Calculated properties

With HSE06 hybrid DFT, we obtain for lanthanum substituting for hafnium paired with tin substituting for hafnium in monoclinic hafnia [P21/c] (most stable geometry for each charge state) (remark: the pair may not be bound; not checked against measurements) a lowest principal value of the elastic dipole (positive if it expands the crystal) (charge -3, Fermi level at the valence band top) of 34.7 eV, a middle principal value of the elastic dipole (positive if it expands the crystal) (charge -3, Fermi level at the valence band top) of 40.0 eV and a highest principal value of the elastic dipole (positive if it expands the crystal) (charge -3, Fermi level at the valence band top) of 48.7 eV.

With DD-PBE0 on HSE06 geometries, we obtain for W on Al's site in wurtzite AlN [P63mc] (charge 0, spin 3/2, about Cs symmetry, nucleus: W with 4 N at 2.00 to 2.18 Å, part of the defect and with the most spin) (remark: the ground state is unsure) a net spin on the atom (in its Voronoi cell) of 1.952 electrons.

With r2SCAN ΔSCF on HSE06 geometries, we obtain for an N atom (bonded to 3 Si at 1.74 to 1.79 Å; 3.6 Å from the defect's centre; 3.6 Å into the amorphous Si3N4 from the interface at the metal face (0001) of Al0.25Ga0.75N) at an N vacancy (charge +1; 5.3 Å into the amorphous Si3N4 from the interface at the N face (000-1) of Al0.25Ga0.75N) in a stack of Al0.25Ga0.75N with Si3N4 films on its polar faces (remark: atoms' shifts narrowly missed their lab check; one small model of the interface; includes a wider rearrangement of the stack) a core-level N 1s binding-energy shift (relative to the same atom without the defect) of 0.11 eV.

Calculations on the gas-phase reaction AlMeF2 → AlMeF + F with a collision-limit estimate on CCSD(T)//PBE0-D3(BJ) (remark: not checked against measurements) yield a log10 of an upper bound on the high-pressure rate constant in s⁻¹ (200 °C) of -56.1, a log10 of an upper bound on the high-pressure rate constant in s⁻¹ (300 °C) of -43.3 and a log10 of an upper bound on the high-pressure rate constant in s⁻¹ (400 °C) of -34.4.

With LAK on r2SCAN geometries, we obtain for an O atom (bonded to 2 Ga and 1 Zn; 3.83 Å from the defect) at interstitial H (charge -1; as H on metal; nearest metals Zn at 1.7 Å, Ga at 1.7 Å, Zn at 2.8 Å, Ga at 3.1 Å and Ga at 3.1 Å) in amorphous Ga-Zn mixed oxide with a molar Ga-to-Zn ratio of 5:1 (remark: such values missed their lab check; a learned potential made the glass; usually not the lowest form at this charge) a quadrupole coupling C_Q of ¹⁷O of 5.46 MHz.

With CCSD(T)//ωB97X-D3(BJ), we obtain for the gas-phase dissociative ionization e⁻ + TaCl(NMe2) → TaCl + NMe2⁺ (rearranged) + 2 e⁻ (remark: not checked against measurements; a ground state's spin is unsure) a thermochemical threshold energy at 0 K of 10.03 eV.

With HSE06 hybrid DFT, we obtain for interstitial Mo in α-Al2O3 [R-3c] (charge +2, spin 1, about S6 symmetry, nucleus: Al with 6 O at 1.82 to 2.00 Å, 3.71 Å from the atom with the most spin, mean of 6 alike) a quadrupole coupling eQVzz/h of ²⁷Al of -2.97 MHz, a field-gradient asymmetry η of 0.77, a net spin on the atom (in its Voronoi cell) of 0.002 electrons, a net s spin on the atom (in its PAW sphere) of 0.001 electrons and a net p spin on the atom (in its PAW sphere) of 0.001 electrons.

Calculations on magnesium substituting for silicon paired with sulfur substituting for carbon in 4H-silicon carbide [P63mc] (4H polytype, charge +1, spin 1/2, on the quasi-cubic site of C and the quasi-cubic site of Si, about C1 symmetry, nucleus: C with 4 Si at 1.88 to 1.90 Å, 2.84 Å from the atom with the most spin) with HSE06 hybrid DFT yield a principal ¹³C hyperfine value (smallest in size) of 1.45 MHz, a principal ¹³C hyperfine value (middle in size) of 1.53 MHz, a principal ¹³C hyperfine value (largest in size) of 32.5 MHz and a core-polarization part of the isotropic ¹³C hyperfine coupling of -11.7 MHz.

Calculations on the gas-phase oxidative addition Rh(Me-amd)(CO)2 + SiH2Cl2 → RhH(Me-amd)(SiHCl2)(CO)2 (Me-amd: N,N'-dimethylacetamidinate) with transition-state theory with Eckart tunneling on ωB97M-V//ωB97X-D3(BJ) (remark: this method missed its lab check on rates; may be far slower at low pressure) yield a log10 of the rate constant in cm³ molecule⁻¹ s⁻¹ (100 °C, high-pressure limit) of -20.1, a log10 of the rate constant in cm³ molecule⁻¹ s⁻¹ (200 °C, high-pressure limit) of -19.2, a log10 of the rate constant in cm³ molecule⁻¹ s⁻¹ (300 °C, high-pressure limit) of -18.5 and a log10 of the rate constant in cm³ molecule⁻¹ s⁻¹ (400 °C, high-pressure limit) of -18.0.

With r2SCAN meta-GGA, we obtain for an In atom (bonded to 5 O at 2.00 to 2.25 Å) in amorphous In-Ga oxide (In:Ga = 3:1) (defect-free, quenched sample 5) (remark: such values missed their lab check, which had only other elements; a learned potential made the glass) a quadrupole coupling C_Q of ¹¹⁵In of 322 MHz and a field-gradient asymmetry η of 0.83.

Calculations on the band of the Si-O stretch of O bonded to Hf and Si (mixed with the Hf-O stretch of O bonded to Hf and Si; one mode per cell) at the reacting site before the step O-HfBr3* + H → O-HfBr2* + HBr (earlier: HfBr4 binds at O-H and loses Br as HBr) on α-cristobalite SiO2(101) with 4.9 single silanols per nm² (1.6 nm² cell) with rev-vdW-DF2 yield a mean length of the stretching bonds of 1.632 Å.

Calculations on Ni(tmeda)Cl2* + Al(C2H5)3* → Ni(tmeda)Cl* + Al(C2H5)3Cl* over Al-terminated NiAl(100) (tmeda: tetramethylethylenediamine) with rev-vdW-DF2 (remark: this method puts whole depositions too far uphill) yield a reaction energy (each species adsorbed separately) of -0.22 eV.

Calculations on a w-Al0.67Sc0.33N(0001) capacitor (Mo(110) electrodes, shorted, V = 0) (8 cation planes thick, ordered alloy with zigzag chains of the rarer cation, bcc Mo strained to fit the film, abrupt single-domain model, polarized from bottom to top, with one N vacancy in the layer of cation plane 7 from the bottom, one per 83 Å², neutral cell, planes counted from the interface that the polarization points away from) with r2SCAN+rVV10 (remark: not checked against measurements) yield an out-of-plane polar cation-anion offset in cation plane 1 of 0.53 Å, an out-of-plane polar cation-anion offset in cation plane 2 of 0.49 Å, an out-of-plane polar cation-anion offset in cation plane 3 of 0.50 Å, an out-of-plane polar cation-anion offset in cation plane 4 of 0.50 Å, an out-of-plane polar cation-anion offset in cation plane 5 of 0.50 Å and an out-of-plane polar cation-anion offset in cation plane 6 of 0.50 Å.

With transition-state theory on HSE06-D3(BJ)//r2SCAN+rVV10, we obtain for the reaction AsH3(g) + CH3* → AsH2* + CH4(g) (exchange with a surface group; the molecule's H atom bonds to the surface group's C atom, and the rest of the molecule stays on the surface) at a surface Al atom on otherwise adsorbate-free AlSb(110) surface (H bonded to a neighbouring Sb, A = 1.61 nm² per cell) (remark: not checked against measurements) a log10 of the rate of crossing the barrier in s⁻¹ (from the gas at 1 Torr, per free site, 400 °C) of 1.7, a log10 of the rate of crossing the barrier in s⁻¹ (from the gas at 1 Torr, per free site, 550 °C) of 1.7, a log10 of the rate of crossing the barrier in s⁻¹ (from the gas at 1 Torr, per free site, 700 °C) of 1.8, a log10 of the rate constant of crossing the barrier in s⁻¹ (from the adsorbed state, 400 °C) of 4.3, a log10 of the rate constant of crossing the barrier in s⁻¹ (from the adsorbed state, 550 °C) of 5.7 and a log10 of the rate constant of crossing the barrier in s⁻¹ (from the adsorbed state, 700 °C) of 6.6.

With CCSD(T)//ωB97X-D3(BJ), we obtain for the gas-phase dissociative ionization e⁻ + Mg(EtCp)(OH) → Mg(OH)⁺ + EtCp + 2 e⁻ (remark: not checked against measurements) a thermochemical threshold energy at 0 K of 10.90 eV.

Calculations on a 2-atom Nb cluster on the β-Si3N4(10-10) surface with NH2 and NH groups at 4.5 and 4.5 per nm², respectively (lowest total energy among the structures sampled, no cluster-surface reaction) with HSE06+D3(BJ)//r2SCAN+rVV10 (remark: the same calculation in r2SCAN+rVV10 missed its lab check; may include a change of the surface itself; rests on an intact structure that is metastable against reacting with the surface) yield a binding energy per atom against isolated adatoms (positive if bound) of 1.29 eV, an energy to detach one atom as an isolated adatom of 2.58 eV and a binding energy per atom against free atoms (positive if bound) of 3.10 eV.